Calculations on Co2Pd2SbAs in P4mm with HISS yield a DOS near E<sub>F</sub> (about ±0.2 eV) of 0.127 states/eV per atom.